Within rev-vdW-DF2, the dissociation of adsorbed CH₃OH into adsorbed CH₃ and OH on Si-terminated hexagonal MoSi₂(10-11) (remark: this method missed its lab check; a structure isn't fully relaxed) is found to have a transition-state energy relative to the adsorbed reactant of 0.94 eV and a TS energy vs. gas-phase reactant of 0.31 eV. An O atom (bonded to 2 In and 2 Zn; 3.80 Å from the defect) at an O vacancy (charge 0; the missing O was bonded to 3 In; nearest metals In at 1.7 Å, In at 2.1 Å, In at 2.4 Å, Ga at 2.9 Å and Ga at 3.5 Å) in amorphous InGaZnO4 (cooled at 3 K/ps) was studied in DFT (r2SCAN) (remark: such values missed their lab check; a learned potential made the glass), where its nuclear quadrupole coupling constant C_Q of ¹⁷O equals -1.50 MHz and its electric field gradient asymmetry parameter equals 0.23. Within rev-vdW-DF2//r2SCAN+rVV10, tetrakis(dimethylamido)hafnium adsorbed on a full inhibitor layer of ethanol (bound by EtOH + OH* → C2H5O* + H2O; 4.5 per nm²) on hydroxylated m-ZrO₂(-111) with 4.5 × 10¹⁴ bridging OH/cm² (slab cell with a surface area of 1.33 nm²) (remark: not checked against measurements) is found to have a molecular ΔE_ads (negative for binding) of -0.55 eV. The reaction O-SiH2(NEt2)* + H2O → O-SiH2(OH)* + HNEt2 (co-reactant's ligand exchange; following O-H* + SiH2(NEt2)2 → O-SiH2(NEt2)* + HNEt2; the grafted Si is bonded to one O of the surface) on SiO₂(101) surface (α-cristobalite) bearing 4.9 OH/nm² as single silanols (lateral cell area of 1.63 nm²) was studied in RPBE//r2SCAN+rVV10 (remark: not checked against measurements), where its adsorption energy of the reactant before it reacts (negative values mean binding) equals -0.33 eV, its overall reaction energy, from separated reactants to separated products equals -0.77 eV, its reaction energy at the most stable site found, from separated reactants to separated products equals -0.91 eV, its reaction energy from separated reactants to adsorbed products, before desorption equals -0.85 eV and its desorption energy of the gaseous product equals 0.08 eV. the reaction H2* → 2 H* on Ru(0001) precovered with 1.3 PhEt per nm² (1.59 nm² cell, PhEt: ethylbenzene) was studied in harmonic transition-state theory on r2SCAN+rVV10//rev-vdW-DF2 (remark: the same calculation in rev-vdW-DF2 missed its lab check on clean surfaces' barriers), where its base-10 logarithm of the forward reaction rate constant in s⁻¹ at 200 °C equals 13.0, its base-10 logarithm of the forward reaction rate constant in s⁻¹ at 300 °C equals 13.1, its base-10 logarithm of the forward reaction rate constant in s⁻¹ at 400 °C equals 13.1, its lg(k_rev/s⁻¹) at 300 °C, site-normalised, unit coverages equals 7.6 and its log10 of the reactive uptake coefficient at 300 °C, excluding site blocking by the layer equals 0.0. Interstitial Cu at the coherent twin boundary on (111) in Si (Fd-3m) (charge +1, relative to its lowest site in the bulk) was studied in r2SCAN (VASP) (remark: not checked against measurements), where its lowest of 2 different relative site energies adjacent to 6 silicon atoms at a distance of 0.0 Å from the middle of the fault equals 0.031 eV, its higher of 2 distinct segregation energies at 0.0 Å from the fault centre with 6 silicon neighbours equals 0.036 eV, its E_seg (0.1 Å from the fault midplane, coordinated by 6 Si) equals 0.227 eV, its E_seg (1.4 Å from the fault midplane, coordinated by 6 Si) equals 0.010 eV, its E_seg (2.8 Å from the fault midplane, coordinated by 4 Si) equals -0.026 eV and its E_seg (3.1 Å from the fault midplane, coordinated by 6 Si) equals 0.048 eV. A Ni dopant on an In site (Ni_{In}) in ordered In₀.₇₅Al₀.₂₅As (P-43m) (chemically ordered alloy, elemental reservoirs (Δμi = 0 for all species)) was studied in r2SCAN+rVV10 with HSE06 band edges (remark: not checked against measurements), where its formation energy (EF = Eg/2) equals 1.79 eV and its favored charge state for the Fermi level at the gap center equals -1 e. the aqueous half-reaction [Fe(C2H3N3)(H2O)5]³⁺ + e⁻ ⇌ [Fe(C2H3N3)(H2O)5]²⁺ (ligand, in any protonation state: 1,2,4-triazole) was studied in ωB97M-V/SMD//B3LYP-D4 with 12 explicit outer waters (remark: the method's mean absolute error on like measurements is 0.19 V), where its E⁰ vs. standard hydrogen electrode equals 1.26 V. Within harmonic transition-state theory on r2SCAN+rVV10//rev-vdW-DF2, HCOOH* dissociation to COOH* + H* at the (0001) surface of cobalt (remark: the same calculation in rev-vdW-DF2 missed its lab check on barriers; the barrier may be far too high, as the path may not begin at the reactant's lowest pose) is found to have a base-10 logarithm of the forward reaction rate constant in s⁻¹ at 200 °C of 8.8, a base-10 logarithm of the forward reaction rate constant in s⁻¹ at 300 °C of 9.4, a base-10 logarithm of the forward reaction rate constant in s⁻¹ at 400 °C of 9.8, a lg(k_rev/s⁻¹) at 300 °C, site-normalised, unit coverages of 4.5 and a log10 of the reaction probability per incident gas molecule at 300 °C of -0.5. Within unimolecular rate theory on CCSD(T)//PBE0-D3(BJ), gaseous CH3CCCCH (10 Pa mixed with 100 Pa of N₂) (remark: the same calculation in ωB97M-V missed its lab check on main-group rates; faster routes may be missing) is found to have a decadic logarithm of the maximum total rate coefficient for single-step unimolecular decomposition in s⁻¹ at 100 °C of -35.1, a decadic logarithm of the maximum total rate coefficient for single-step unimolecular decomposition in s⁻¹ at 200 °C of -24.1, a decadic logarithm of the maximum total rate coefficient for single-step unimolecular decomposition in s⁻¹ at 300 °C of -16.8, a decadic logarithm of the maximum total rate coefficient for single-step unimolecular decomposition in s⁻¹ at 400 °C of -11.8 and a T at which k_uni,max = 0.01 s⁻¹ (upper bound, all one-step unimolecular decomposition channels) of 740 °C. Within rev-vdW-DF2, an ordered monolayer of the phosphonic acid C10H6F17O3P (R-PO(OH)2 → RPO3H* + H*, R = 1H,1H,2H,2H-perfluorodecyl, H* on a surface anion) on bare monoclinic WO3(001) (3.69 molecules per nm², 2 per cell) (remark: this kind of calculation missed its lab check; such tilts were far too large; protons moved, so the layer isn't quite the equation's product) is found to have a mean θ_tilt (tail axis to surface normal) of 14 deg. SiCl₃OCH(CH₃)₂* dissociation into SiCl₂OCH(CH₃)₂* and Cl* on the Si-terminated C49-TiSi₂(021) surface (a < c < b) was studied in rev-vdW-DF2 (remark: not checked against measurements), where its energy change of the surface reaction, each species adsorbed on its own equals -1.17 eV.